First-principles data

formula; symmetry; case; method; remark; ΔHf [eV atom⁻¹]; experiment
tungsten molybdenum sulfide (WMoS4); No. 51; -; DFT (PBE); doubtful: it includes the strain energy of another functional's geometry; -0.84; -
TaNbAs2; Cm; -; DFT (PBEsol); -; -0.67; -
Ga5As4Sb; Cm; -; DFT (PBEsol); -; -0.26; -
AsN; No. 36; nanosheet, 1 layer; PET-MAD-S 1.6 (machine-learned potential); doubtful: it includes the strain energy of another functional's geometry; 0.31; -
zinc cadmium tin oxide (ZnCdSn4O6); No. 8; -; DFT (PBE); -; -1.20; -
Cs2PbCdBr2Cl4; P4/mmm; -; DFT (PBE); -; -1.47; -
Ta3WC4; Pm-3m; -; DFT (LDA); doubtful: it includes the strain energy of another functional's geometry; -0.46; -
MoGeSi; No. 107; -; WC; doubtful: it includes the strain energy of another functional's geometry; -0.37; -
Nb3WS3Se4Te; No. 8; -; MACE-MPA-0 (machine-learned potential); doubtful: it includes the strain energy of another functional's geometry; -0.80; -
Ca9SnGe2O3; No. 164; -; DFT (LDA); doubtful: it includes the strain energy of another functional's geometry; -1.89; -
SnGeSeTe; Amm2; -; DFT (PBEsol); -; -0.24; -
HfTiBr8; P2; -; PBE+D3(BJ); -; -1.53; -
titanium molybdenum silicide (Ti3MoSi4); No. 6; -; DFT (PBEsol); -; -0.72; -
strontium indium nitride (Sr3InN3); No. 176; -; DFT (r2SCAN); doubtful: it includes the strain energy of another functional's geometry; -0.63; -
Ca2NH; No. 164; -; PBEsol+D3; doubtful: it includes the strain energy of another functional's geometry; -0.84; -
HfSi2GeO8; No. 2; -; DFT (PBE); -; -2.42; -
cobalt boride (Co2B); No. 140; -; DFT (PBEsol); -; -0.31; -
Sn4S5Se3; No. 160; -; DFT (PBEsol); -; -0.40; -
BiSb3Se3Te3; No. 8; nanosheet, 1 layer; PBE+D3(BJ); -; -0.16; -
SnGe4SiN8; No. 12; -; DFT (LDA); doubtful: it includes the strain energy of another functional's geometry; -0.38; -
lanthanum aluminum niobium oxide (LaAlNb2O8); No. 8; -; MACE-MPA-0 (machine-learned potential); doubtful: it relaxed to a cell whose proportions differ from the given one's by over 8%; -2.94; -
rock-salt TaC; No. 225; -; vdW-DF-cx; doubtful: it includes the strain energy of another functional's geometry; -0.74; formation enthalpy -34.2 kcal/mol, or -0.742 eV/atom (NaCl type, 298 K)
half-Heusler TiPtGe; No. 216; -; PET-MAD-S 1.6+D3(BJ) (machine-learned potential); -; -0.97; -
calcium hafnium telluride (CaHfTe3); No. 62; -; PET-MAD-S 1.6 (machine-learned potential); -; -1.27; -